O vacancy in the vicinity of the a-InGaZnO₄/a-SiO₂ interface, at a depth of 5.3 Å in amorphous InGaZnO₄ from interface 2, with 2 In and 2 Zn nearest neighbors | HSE06 (remark: one site in one model; shallow levels aren't counted; a lower structure may be missing) | thermodynamically stable charge state for all Fermi levels in the gap of amorphous InGaZnO₄ 2 e